MgO, Mg-site Li adjacent to Mg-site B (LiMg–BMg), charge -1, spin 1/2, about Cs symmetry, nucleus: Mg with 6 O at 2.04 to 2.14 Å and 1 B at 2.51 Å, 2.51 Å from the atom with the most spin, mean of 2 alike / HSE06 (remark: the isotropic part lacks core polarization) / ²⁵Mg isotropic hyperfine coupling constant -3.81 MHz / axial component b of the ²⁵Mg hyperfine tensor (A∥ = A_iso + 2b) -0.14 MHz
bare (1-102)-oriented α-Al2O3 substrate, ordered monolayer of the carboxylic acid C13H26O2 (R-COOH → RCOO* + H*, R = dodecyl, H* on a surface anion) / r2SCAN+rVV10 on rev-vdW-DF2 geometries (remark: this kind of calculation missed its lab check) / grafting density σ with the lower energy per molecule (tested at 2.74 and 4.11) 4.11 molecules/nm²
Ir (Fm-3m), cleavage through a sheet of interstitial B in the (111) plane, 3.91 B per nm² or 1 per 4 primitive cells of the plane, neutral cell, cut between atomic planes 2.22 Å apart / r²SCAN (remark: not checked against measurements) / change in relaxed cleavage energy per boron atom (energy of segregation from the crystal to the cleaved surface, negative means embrittlement) -1.31 eV / relative change in relaxed cleavage energy compared with the pristine crystal -16.3 % / relaxed cleavage energy (sum over both faces) 4.22 J m⁻²
hexagonal La2O3 (P-3m1, no. 164), La vacancy adjacent to O-site F (VLa–FO), charge -3, spin 1/2, on the O site with 4 La at a mean 2.39 Å, about Cs symmetry, nucleus: F with 3 La at 2.48 to 2.49 Å, part of the defect, 2.48 Å from the atom with the most spin / PBEsol on HSE06 geometries / Voronoi atomic spin population ρ 0.052 electrons
Nb4N3 (I4/mmm, no. 139), vacancy-mediated vanadium diffusion, substitutional on the Nb site, paired with a Nb vacancy, chemical potentials limited by the elemental phases or spontaneous vacancy formation, competing compounds neglected / r²SCAN (remark: this method missed its lab check; diffusion in real samples may be far faster) / Ea for diffusion, equilibrium cv, Nb-rich 4.95 eV / Ea for diffusion, equilibrium cv, N-rich 3.32 eV
zero-bias MIM junction of FE Hf0.5Zr0.5O2(111) (Pca2_1) with Ru(0001) on both sides, 6 cation planes thick, ordered alloy, hcp Ru strained to fit the film, abrupt single-domain model, polarization counted from cubic fluorite, with Pt in place of the metal of the electrode's first plane at its top interface / r2SCAN+rVV10 (remark: not checked against measurements) / difference in average electron barrier height of the two interfaces (polarization up minus down) -0.23 eV / up-polarity energy with respect to down polarity -0.45 J m⁻² / top-electrode voltage at which both polarization states are equally stable (to first order) 0.69 V
antipolar orthorhombic (Pbca) Hf0.5Zr0.5O2 with Al on 6.25% of the cation sites and F on 3.12% of the anion sites, stress-free, one quasi-random Hf15Zr15Al2O62F2 cell / r2SCAN+rVV10 / effective coordination number of oxygen 3.4 / mean bond length of oxygen atoms 2.124 Å / effective coordination number of fluorine 1.7 / mean bond length of fluorine atoms 1.985 Å
Rh (Fm-3m, no. 225), kink in the [1-10]-directed step bounding the (110) terrace, no reconstruction, (15 17 -3) vicinal surface with 10.1 Å wide terraces and a kink-kink distance of 8.0 Å, average for 7-fold coordinated Rh atoms (neighbors within 3.20 Å) / PBEsol / outward relaxation perpendicular to the vicinal surface relative to the bulk-terminated position -0.12 Å / mean bond strain with respect to the bulk crystal -2.0 % / centroid of the occupied d-projected DOS with respect to EF -2.36 eV
amorphous Ga-Zn oxide (Ga:Zn = 1:2), Zn atom (bonded to 4 O and 1 H; to 4 O without the defect; 1.73 Å from the defect) at interstitial H (charge -1; as H on metal; nearest metals Zn at 1.6 Å, Zn at 1.7 Å, Zn at 2.0 Å, Zn at 2.7 Å and Zn at 3.4 Å) / r²SCAN (remark: not checked against measurements; a learned potential made the glass; usually not the lowest form at this charge; without the cell's charged background, about 0.2 eV higher per unit of positive charge; with the core hole its sign may differ) / initial-state Zn 1s binding energy relative to the average for zinc in the defect-free film 0.03 eV / initial-state Zn 1s core-level shift (CLS) from the same atom's binding energy in the pristine structure -0.21 eV
clean (11-20) face of GaN, reaction Mg(C5H5)2(g) → MgC5H5* + C5H5* (dissociative adsorption; MgC5H5 goes to the Ga atom and C5H5 to the N atom) at two top atoms that face each other across a trough (bare Ga and bare N), 1.14 nm² simulation cell / ωB97M-V//r2SCAN+rVV10 (remark: not checked against measurements; one fragment hasn't reached its own site) / energy change on going from the separated reactants to the product -0.78 eV
α-cristobalite SiO2(101) with 4.9 NH2 per nm², band of the antisymmetric Si-C stretch of CH3 bonded to Si (mixed with the symmetric Si-N stretch of NH bonded to two Si; the higher in wavenumber of 2 such; one mode per cell) at the reacting site after the step N-H* + SiMe3(NMe2) → N-SiMe3* + HNMe2, 1.6 nm² cell / PBEsol (remark: such values missed their lab check in r2SCAN+rVV10; one of several forms of this termination; the product may have lower forms) / harmonic frequency 711 cm-1
m-HfO2, Hf vacancy adjacent to Hf-site W (VHf–WHf), charge -1, spin 1/2, about C1 symmetry, nucleus: Hf with 7 O at 2.04 to 2.24 Å, 2.22 Å from the atom with the most spin / r2SCAN on HSE06 geometries (remark: this charge is never the stable one; the isotropic part lacks core polarization) / ¹⁷⁷Hf isotropic hyperfine parameter a_iso -18.3 MHz / ¹⁷⁷Hf anisotropic hyperfine parameter b (A∥ = a + 2b) -0.62 MHz
amorphous indium gallium oxide with an atomic In:Ga ratio of 1:2, O atom (of a hydroxyl; neighbours Ga at 1.92 Å (which has 4 O), Ga at 2.13 Å (5 O), In at 2.42 Å (6 O); H at 0.991 Å; 0.99 Å from the defect) at interstitial H (charge -1; as a hydroxyl; nearest metals Ga at 2.4 Å, Ga at 2.5 Å, Ga at 2.6 Å, Ga at 2.6 Å and In at 2.8 Å) / HSE06 ΔSCF on r2SCAN geometries (remark: a learned potential made the glass; metals trap two of the electrons, and in HSE06 such forms are almost never as stable as charge +1; includes a lasting rearrangement of the glass; without the cell's charged background, about 0.2 eV higher per unit of positive charge) / oxygen 1s core-level binding energy minus its mean value in the film without defects 0.42 eV
Si2N2O (Cmc21, no. 36), Si-site Co (CoSi), charge 0, spin 5/2, about C1 symmetry, nucleus: Si with 1 O at 1.60 Å and 3 N at 1.72 to 1.73 Å, 3.21 Å from the atom with the most spin / r2SCAN on HSE06 geometries / Voronoi atomic spin population ρ 0.014 electrons
SiH3SiH2SiH2 adsorbed on Si-terminated NbSi2(10-12) precovered with 6.5 Br per nm², 1.53 nm² cell / rev-vdW-DF2 (remark: the surface itself rearranges; an adsorbed state may be short-lived) / ΔΦ (after minus before adsorption) -0.09 eV / maximum harmonic vibrational wavenumber of the adsorbate 2180 cm-1
CoSi2 (Fm-3m), Pd migration by the vacancy mechanism, starting from Pd on Si's site and a vacancy of Si, whose lowest pair has Pd moved to Co's site, rich limits set by the pure elements or spontaneous vacancies, ignoring other compounds / optB86b-vdW on r2SCAN geometries (remark: the same calculation in r2SCAN missed its lab check; a structure wasn't relaxed in its final electronic state; an upper bound; diffusion in real samples may be far faster) / Ea for diffusion, equilibrium cv, Co-rich 2.42 eV / Ea for diffusion, equilibrium cv, Si-rich 3.09 eV
freestanding ZrO2 membrane with (100) faces and 6 cation layers, derived from the polar oIII polymorph (Pca2_1), Ba-doped in the second cation plane, 1 Zr replaced and 1 O removed per 1×2 cell of 51 Å², no adsorbates, polar axis c / r2SCAN+rVV10 (remark: this method missed its lab check; includes a lasting rearrangement of the host) / Ba segregation energy with respect to the film middle (negative = segregation favored) -0.614 eV per Ba
gaseous Mg(vinyl)Cl, name: chloro(vinyl)magnesium / G0W0@ωB97X-D3(BJ)//ωB97X-D3(BJ) / binding energy of occupied level 1, counted from the highest, with levels of like energy grouped 10.2 eV
reaction Al(iPr-amd)(C2H5)* → Al(C2H5)* + iPr-amd* on Al/Cu-terminated η2-CuAl(001) (axes b < c < a), iPr-amd: N,N'-diisopropylacetamidinate / rev-vdW-DF2 (remark: this method missed its lab check; a much lower path may exist) / activation energy from the adsorbed reactant 1.24 eV
Cd–S bond cleavage in Cd(OH)(H2O)2-SH (a cluster model of CdS) by H3PO4 in aqueous solution, 3 extra explicit H2O, [etchant] = 1 M, direct route, no adduct / ωB97M-V/C-PCM//B3LYP-D4 (remark: this method missed its lab check; includes the metal's uptake of water; the metal may hold too few waters) / ΔG of the reactant complex vs. separated reactants (25 °C) -56.2 kJ mol⁻¹ / Gibbs energy of the transition state relative to the separated reactants (2 Cd-O bonds form and Cd-S breaks, 25 °C) -19.9 kJ/mol / G(product complex) − G(separated reactants) at 25 °C -11.5 kJ mol⁻¹
OsAl (Pm-3m, no. 221), Re dissolved, chemical potentials bounded by the elemental phases or spontaneous vacancy formation, competing compounds not considered / r²SCAN (remark: this method missed its lab check) / equilibrium activation energy for diffusion by the Al vacancy mechanism, relative to its most stable site (Os-rich limit) 7.58 eV / equilibrium Ea for Al-vacancy-assisted diffusion from the ground-state site, Al-rich 9.40 eV
regular Ga–O bond near the SiO2/GaN interface on the polar faces, 0.0 Å into the GaN from interface 1, the Ga face, (0001), of GaN against SiO2, total charge 0, reaction: among the atoms of Ga-O + HF, a step that breaks Ga-O, Ga-F and O-H and forms Ga-F, Ga-O and O-H / HSE06 (remark: one path at one site in one model; a more direct path may be much lower; not checked against measurements) / activation energy of the forward reaction 0.48 eV / backward barrier 1.13 eV
amorphous InGaZnO4 of low density (4.75 g/cm³), In atom (neighbours O at 2.00, 2.06, 2.12 and 2.13 Å; nearest metal In at 3.20 Å; 2.42 Å from the defect) at an O vacancy holding one H (charge 0; as H on metal; the missing O was bonded to 3 In; nearest metals In at 2.2 Å, In at 2.3 Å, In at 2.4 Å, Zn at 3.2 Å and In at 3.7 Å) / HSE06 on r2SCAN geometries (remark: a learned potential made the glass; it may ionize in a larger cell; this form is never the stable one in HSE06) / site-projected s spin magnetisation (PAW sphere) -0.003 electrons / atomic p spin population (PAW sphere) -0.005 electrons / spin-up minus spin-down d occupation in the atom's PAW sphere 0.003 electrons
gaseous Ti(C13H21)(C7H7) (C13H21 has SMILES CC(C)(C)c1cc[c-](C(C)(C)C)c1, C7H7 has SMILES C1=CC=C[CH-]C=C1), from the crystal structure (P21/c, Z = 4, primitive cell), Zr-analogue packing assumed (hypothetical) / r2SCAN on geometries relaxed in each spin / E(S = 1) − E(S = 0) 99 kJ mol⁻¹